Zr₇RhInAl in P4/mmm; DFT (r2SCAN); magnetic moment: 0.00 μB/atom
Nb₅Bi₄ in I4/m; DFT (r2SCAN); volume: 22.9 Å³/atom
Li4Ge in I4/m; r²SCAN+rVV10; mean surface energy of the equilibrium shape: 0.63 J/m²; share of the equilibrium shape on its main form of face: 58 %; flatness of the equilibrium shape: 1.12; elongation of the equilibrium shape: 1; sphericity of the equilibrium shape: 0.92; formation energy of a 5 nm particle: -0.243 eV per atom
rhombohedral barium metatitanate; hybrid DFT (HSE06); computed band gap: 4.11 eV [expt.: BaTiO3 (P4mm): band gap = 3.25 eV]